PBEsol run on UCoAl (P-62m), (10-10)-oriented surface, slab thickness = 16.7 Å (remark: doubtful) finished: D(E) averaged from about 0.2 eV below to about 0.2 eV above E_F = 1.580 states/eV per atom, max. atomic spin moment m_s = 1.633 μB
WC run on AgIn4 (I4/m), (100)-oriented surface, slab thickness = 6.9 Å finished: E_vac − E_F = 4.13 eV
optB88-vdW run on Y3Ir2AgIn3 (P-62m), (10-10)-oriented surface, slab thickness = 19.7 Å finished: theoretical E_gap = 0.00 eV
HSE06 run on La3In2 (Immm) finished: theoretical E_gap = 0.00 eV
HSE06 run on Sr2CaMg3, slab model of the (110) surface, thickness ≈ 9 Å, indices referred to the ordered cell, Ba substituted for the outermost Ca finished: D(E) averaged from about 0.2 eV below to about 0.2 eV above E_F = 0.919 states/eV per atom
r2SCAN run on CoNi2Sn4 (C2/m), (110)-oriented surface, slab thickness = 3.8 Å (remark: doubtful) finished: magnetization M = 0.30 Bohr magnetons per atom
LDA run on 2H-MoSe2, Rh_Mo, 1 out of 8 (remark: doubtful: the moment doesn't fit the electron count, so bands are partly filled on this k-mesh) finished: total magnetic moment per cell = 1.373 μB, max. atomic spin moment m_s = 0.407 μB
SOGGA run on ZrScPd16 (C2/m) finished: D(E) averaged from about 0.4 eV below to about 0.4 eV above E_F = 0.945 states/eV per atom, energy of mixing ΔE_mix (reference states: ScPd8 and ZrPd8, both in space group I4/mmm) = -0.091 meV/atom
HSE06 run on LaAu2GaSn (P4/nmm), (100) surface, 6.8 Å film (remark: doubtful: it includes the strain energy of another functional's geometry) finished: specific surface energy = 1.04 J m⁻²
PBEsol run on Pt3Ni (Pmmm), Co substituting for Ni, 1 in 8 finished: unit-cell parameter a = 2.720 angstrom, length of lattice vector b = 3.779 angstrom, lattice constant c = 5.462 angstrom, avg. dopant–NN distance (12 neighbors) = 2.683 angstrom, change in cell volume per atom = 0.129 %
r2SCAN run on Sc2InN3 (C2/c), (010)-oriented surface, slab thickness = 14.4 Å finished: theoretical lowest direct bandgap = 0.766 eV
vdW-DF2 run on ScTi2N2 (Immm), (010)-oriented surface, slab thickness = 10.3 Å finished: E_vac − E_F = 3.53 eV
r2SCAN run on CsGaSe2 (C2/c) finished: theoretical maximum gap around the Fermi energy = 2.959 eV, theoretical occupied-unoccupied gap = 2.959 eV
PBEsol run on LaPt3Sn (P2), Ga_Sn, 1 out of 6 (remark: doubtful: it relaxed to a cell whose proportions differ from the given one's by over 8%) finished: substitution energy E_sub = -0.14 eV
r²SCAN+SOC run on Sc3GeS2 (Immm), (001)-oriented surface, slab thickness = 22.3 Å finished: theoretical E_gap = 0.00 eV
r²SCAN+rVV10 run on Sc2Rh4Cu2B (I4/mmm), Ga substituting for B, 1 in 4 finished: D(E) averaged from about 0.4 eV below to about 0.4 eV above E_F = 0.352 states/eV per atom